DFT results

The reaction GaCl3* + CO(g) → GaCl3(CO)* at a top Ga atom (originally bonded to 3 O) on unmodified β-Ga2O3(010) surface (periodic surface cell, 1.37 nm² in area) was studied in RPBE//r2SCAN+rVV10 (remark: not checked against measurements; a state may be metastable; the surface is metastable, as it has a lower form), where its ΔE of ligand uptake equals 0.73 eV.
Within ωB97M-V//r2SCAN+rVV10, the reaction Al(acac)* + F* + Sn(acac)2(g) → Al(acac)2* + SnF(acac)(g) at a top Al atom (originally bonded to 5 F) on amorphous AlF3 (periodic surface cell, 1.39 nm² in area) (remark: not checked against measurements; crowded by its periodic images; one site of one small amorphous model) is found to have a ΔE of ligand uptake of -0.86 eV.
The reaction Zr(acac)3* + F* + Hacac(g) → Zr(acac)4* + HF(g) at a top Zr atom (originally bonded to 6 F) on (-111) surface of β-ZrF4 (periodic surface cell, 1.80 nm² in area) was studied in ωB97M-V//r2SCAN+rVV10 (remark: not checked against measurements; a state may be metastable), where its ΔE of ligand uptake equals 0.28 eV.
The reaction Mn(CO)* + CO(g) → Mn(CO)2* at a top Mn atom (originally bonded to 5 Cl) on MnCl2(10-14) (periodic surface cell, 1.58 nm² in area) was studied in rev-vdW-DF2//r2SCAN+rVV10 (remark: not checked against measurements; a state may be metastable), where its ΔE of ligand uptake equals 0.22 eV.